First-principles data

DFT-r2SCAN gives a (11-20)-oriented surface of Rh3Co4 (R-3m) (6.5 Å thick layer) (remark: doubtful) an electron spin polarization in an energy window around EF of -64.60 %.
BEEF-vdW predicts that the (10-10) surface of Zr3Rh2NiGa3 (P-62m) (6.2 Å film) has a workfunction of 4.0 eV.
SOGGA predicts that a Ga-on-Si substitution (Ga_Si) (next to 6 Pt and 3 Zr) in Zr3Pt4Si4 (C2/m) (on 1 of 12 sublattice sites) has a density of states within about 0.4 eV of the Fermi energy of 0.357 states/eV per atom.
DFT-r2SCAN predicts that a film, in (11-20) orientation, of VGaO2 (thickness: approx. 8 Å, indexing: ordered cell) has a workfunction of 3.9 eV.